Computed values

Task: estimate the r2SCAN ΔSCF result for an O atom (neighbours In at 2.12 Å (which has 5 O), In at 2.13 Å (5 O), In at 2.16 Å (4 O); 2.64 Å from the defect) at interstitial H (charge -1; as H on metal; nearest metals In at 1.9 Å, In at 2.0 Å, In at 2.8 Å, In at 3.0 Å and In at 3.3 Å) in In2O3 in the amorphous phase (remark: not checked against measurements; a learned potential made the glass; usually not the lowest form at this charge; without the cell's charged background, about 0.2 eV higher per unit of positive charge).
Answer: XPS chemical shift ΔE_b of the O 1s level relative to its mean in the defect-free film -0.60 eV

Q: What does HSE06-D3(BJ)//r2SCAN+rVV10 give for the reaction Sn* + 4 F* + TMEDA(g) → Sn vacancy + SnF4(TMEDA)(g) (TMEDA = tetramethylethylenediamine) at a top Sn atom (originally bonded to 5 O and 1 F) on fluorinated rutile SnO2(110) (9.3 F/nm²) (1.29 nm² cell) (remark: not checked against measurements; sensitive to the slab's thickness)?
A: The ΔE_rxn per atom removed (overall reaction) is 3.34 eV.